r2SCAN-D4//ωB97X-D3(BJ) run on the gas-phase ligand exchange HfI4 + GeH4 → HfHI3 + GeH3I (remark: not checked against measurements) finished: ΔH_rxn at 298 K = 117.9 kJ/mol